First-principles data

r²SCAN gives Ti-site Si in δ′-Ti$_{2}$N (No. 141) (12.5% Si-doped) a D(E) averaged from about 0.4 eV below to about 0.4 eV above E$_{F}$ of 0.486 states/eV per atom.

r²SCAN gives Pd-site Zr in PdSe$_{2}$ (No. 205) (substituted fraction x = 1/8) a D(E) averaged from about 0.4 eV below to about 0.4 eV above E$_{F}$ of 0.604 states/eV per atom.

vdW-DF3-opt1 gives Ti-site Au in 1T-TiTe$_{2}$ (substituted fraction x = 1/9) a D(E) averaged from about 0.4 eV below to about 0.4 eV above E$_{F}$ of 0.553 states/eV per atom.

r²SCAN+SOC gives Sn-site Sb in D019 Ni$_{3}$Sn (substituted fraction x = 1/6) a D(E) averaged from about 0.4 eV below to about 0.4 eV above E$_{F}$ of 0.780 states/eV per atom.

HSE gives a neutral F vacancy (site 2 of 2) in CsPd2F5 (C2/c) (32-atom cell) a D(E) averaged from about 0.4 eV below to about 0.4 eV above E$_{F}$ of 0.188 states/eV per atom.

r²SCAN+SOC gives Nb-site Sb in A15 Nb$_{3}$Ir (substituted fraction x = 1/24) a D(E) averaged from about 0.4 eV below to about 0.4 eV above E$_{F}$ of 0.664 states/eV per atom.

HSE predicts that Rh-site Pt in RhPd$_{7}$ (No. 225) (substituted fraction x = 1/4) has a D(E) averaged from about 0.4 eV below to about 0.4 eV above E$_{F}$ of 1.203 states/eV per atom.

r²SCAN+D3(BJ) predicts that MgIn$_{2}$ (No. 15) has a D(E) averaged from about 0.4 eV below to about 0.4 eV above E$_{F}$ of 0.376 states/eV per atom.

HSE gives Sn-site Sb (site 2 of 3) in CaPd$_{6}$Sn$_{6}$ (No. 12) (substituted fraction x = 1/12) a D(E) averaged from about 0.4 eV below to about 0.4 eV above E$_{F}$ of 0.323 states/eV per atom.

AM05 gives a neutral interstitial B atom in Ca$_{2}$PdZn$_{7}$ (No. 115) (30 atoms per supercell) a D(E) averaged from about 0.4 eV below to about 0.4 eV above E$_{F}$ of 0.411 states/eV per atom.

rVV10 gives Bi substituting for Hf in HfVS4 (P-3m1) (1 in 6) a D(E) averaged from about 0.4 eV below to about 0.4 eV above E$_{F}$ of 0.519 states/eV per atom, a spin polarisation near the Fermi level of 68.81 %, a net magnetic moment of the simulation cell (spin only) of 6.077 μ_B and a maximum site-projected spin moment of 1.161 μ_B.

mBEEF predicts that Bi-site Ge in Pd$_{5}$BiSe (No. 123) (substituted fraction x = 1/4) has a D(E) averaged from about 0.4 eV below to about 0.4 eV above E$_{F}$ of 0.612 states/eV per atom.